* Sc4AuCuAgCd (space group R-3m), 2 + 2 superlattice: SevenNet-0 (machine-learned potential) incompressibility 81 GPa
* Al<sub>3</sub>PtCu (space group No. 10), 1 + 1 superlattice: MACE-MPA-0 (machine-learned potential) incompressibility 139 GPa
* Co2ZnSi (space group P4/mmm): PET-OMat-S (machine-learned potential) incompressibility 180 GPa
* Zn<sub>2</sub>CoMn (space group No. 123): DFT (PBEsol) incompressibility 144 GPa
* Cu3Ru3Ir2 (space group P-6m2), 1 + 1 superlattice: PET-OMAD-S (machine-learned potential) incompressibility 262 GPa
* Zn<sub>4</sub>S<sub>2</sub>SeTe (space group No. 82): SevenNet-0 (machine-learned potential) incompressibility 58 GPa
* GaAlCu<sub>2</sub>O<sub>4</sub> (space group No. 13), 2 + 2 superlattice: SevenNet-l3i5 (machine-learned potential) incompressibility 158 GPa
* Ru<sub>2</sub>ZrSiGe (space group No. 123), 1 + 1 superlattice: PET-OMAD-S (machine-learned potential) incompressibility 180 GPa